Simulation summary

According to HSE06, a defect pair of the hydrogen interstitial and niobium on the molybdenum site in molybdenite (MoS2) [P63/mmc] (remark: shallow levels aren't counted) has an only thermodynamically stable charge state of 0 e.